DFT results

* polar Pca2₁ Hf0.5Zr0.5O2 containing Ba on 3.12% of cation sites together with compensating O-site vacancies on 1.56% of O sites, uniform cation-plane-crossing switching path through Pbcm (oxygen crosses), (111) film, ε_biax = 0%, one quasirandom Zr16Hf15BaO63 cell: r²SCAN (remark: the same calculation in r2SCAN+rVV10 missed its lab check; real films switch at far lower fields) Ec,int from the path's maximum slope, forward direction 17.8 MV/cm, Ec,int from the path's maximum slope, backward direction 16.7 MV/cm
* Hf0.5Zr0.5O2 (Pca2₁) doped with Ce at 12.5% of the cation sublattice, uniform cation-plane-crossing switching path through Pbcm (oxygen crosses), (001) film, ε_biax = +2%, one quasirandom Hf14Zr14Ce4O64 cell: r²SCAN (remark: the same calculation in r2SCAN+rVV10 missed its lab check; real films switch at far lower fields) Ec,int from the path's maximum slope, forward direction 15.2 MV/cm, Ec,int from the path's maximum slope, backward direction 15.1 MV/cm
* polar Pca2₁ phase of ZrO2 with 6.25 cat.% Al and 3.12 cat.% W, zero stress, one Zr29Al2WO64 SQS supercell, coherent switching, oxygen moving across the cation planes, Pbcm pathway: r²SCAN (remark: the same calculation in r2SCAN+rVV10 missed its lab check; real films switch at far lower fields) Ec,int from the path's maximum slope, forward direction 12.8 MV/cm, Ec,int from the path's maximum slope, backward direction 12.7 MV/cm
* polar Pca2₁ phase of ZrO2 doped with N on 3.12% of anion sites and compensated by vacancies on 1.56% of O sites, (111) thin film, ε_biaxial = 0%, Zr32O61N2 supercell, coherent switching via Pbcm with oxygen passing through the cation layers: PBEsol (remark: the same calculation in r2SCAN+rVV10 missed its lab check; real films switch at far lower fields) Ec,int from the path's maximum slope, forward direction 15.9 MV/cm, Ec,int from the path's maximum slope, backward direction 15.2 MV/cm
* Ce-doped wurtzite ZnO with Ce on 4.17% of cation sites and charge-compensating vacancies on 4.17% of cation sites, 0 GPa, one Zn44Ce2O48 quasirandom supercell, spatially uniform +P to −P switching through P6_3/mmc: LDA (remark: the same calculation in r2SCAN+rVV10 missed its lab check; includes an atom's hop to another site; real films switch at far lower fields) Ec,int from the path's maximum slope, forward direction 19.6 MV/cm, Ec,int from the path's maximum slope, backward direction 18.7 MV/cm
* polar Pca2₁ ZrO2 containing Zn on 3.12% of cation sites together with compensating O-site vacancies on 1.56% of O sites, uniform cation-plane-crossing switching path through Pbcm (oxygen crosses), (111) film, ε_biax = -2%, one quasirandom Zr31ZnO63 cell: r²SCAN (remark: the same calculation in r2SCAN+rVV10 missed its lab check; real films switch at far lower fields) Ec,int from the path's maximum slope, forward direction 13.5 MV/cm, Ec,int from the path's maximum slope, backward direction 13.9 MV/cm
* polar Pca2₁ HfO2 containing Gd on 6.25% of cation sites together with compensating O-site vacancies on 1.56% of O sites, uniform cation-plane-crossing switching path through Pbcm (oxygen crosses), (001) film, ε_biax = 0%, one quasirandom Hf30Gd2O63 cell: PBEsol (remark: the same calculation in r2SCAN+rVV10 missed its lab check; real films switch at far lower fields) Ec,int from the path's maximum slope, forward direction 18.6 MV/cm, Ec,int from the path's maximum slope, backward direction 18.5 MV/cm
* polar Pca2₁ phase of Hf0.5Zr0.5O2 with 6.25 cat.% La and 3.12 cat.% W, no applied stress, one quasirandom Zr15Hf14La2WO64 supercell, single-domain homogeneous reversal by way of the T phase (P4_2/nmc): LDA (remark: the same calculation in r2SCAN+rVV10 missed its lab check; real films switch at far lower fields) Ec,int from the path's maximum slope, forward direction 16.0 MV/cm, Ec,int from the path's maximum slope, backward direction 13.8 MV/cm
* wurtzite Al0.67Sc0.33N carrying Si on the cation sublattice at 2.08% site occupancy and C on the anion sublattice at 2.08% site occupancy, 0 GPa, one Al31Sc16SiCN47 quasirandom supercell, spatially uniform +P to −P switching through P6_3/mmc: PBEsol (remark: the same calculation in r2SCAN+rVV10 missed its lab check; real films switch at far lower fields) Ec,int from the path's maximum slope, forward direction 9.5 MV/cm, Ec,int from the path's maximum slope, backward direction 9.9 MV/cm
* wurtzite AlN alloyed with Ca and Sn at 12.5% and 12.5% of the cation sites, respectively, 0 GPa, one Al36Ca6Sn6N48 quasirandom supercell, spatially uniform +P to −P switching through P6_3/mmc: r²SCAN+rVV10 (remark: this method missed its lab check; real films switch at far lower fields) Ec,int from the path's maximum slope, forward direction 28.8 MV/cm, Ec,int from the path's maximum slope, backward direction 26.2 MV/cm
* wurtzite ZnS with Cd on 25% of the cation sites, stress-free, one quasi-random Zn36Cd12S48 cell, uniform polarization reversal through the layered hexagonal structure: r²SCAN+rVV10 (remark: this method missed its lab check; real films switch at far lower fields) Ec,int from the path's maximum slope, forward direction 33.7 MV/cm, Ec,int from the path's maximum slope, backward direction 33.3 MV/cm
* polar orthorhombic (Pca21) ZrO2 with Ti on 12.5% of the cation sites, (111) film at -2% biaxial strain, one quasi-random Zr28Ti4O64 cell, uniform polarization reversal with oxygen crossing the cation planes, through Pbcm: LDA (remark: the same calculation in r2SCAN+rVV10 missed its lab check; real films switch at far lower fields) Ec,int from the path's maximum slope, forward direction 11.6 MV/cm, Ec,int from the path's maximum slope, backward direction 11.3 MV/cm
* wurtzite GaN alloyed with Ca and Zr at 8.33% and 8.33% of the cation sites, respectively, (0001) film, -2% biaxial strain, Ga40Ca4Zr4N48 SQS cell, homogeneous polarization switching via the h-BN-like structure: r²SCAN (remark: the same calculation in r2SCAN+rVV10 missed its lab check; real films switch at far lower fields) Ec,int from the path's maximum slope, forward direction 43.1 MV/cm, Ec,int from the path's maximum slope, backward direction 42.9 MV/cm